First-principles data

formula, system, functional, remark, z coordinate relative to the sheet's mid-plane [angstrom]
one Ir atom on a free-standing trigonal-prismatic (1H) WSe2 monolayer missing two adjacent Se atoms from its upper face, where it lands from above, r2SCAN+rVV10, this method missed its lab check, 1.37